First-principles data

formula	space group	system	method	ionization energy [eV]
(11-20) ordered Ge0.25Si0.75 surface	P3m1	7.7 Å layer with hydrogen surface passivation	PBE	4.8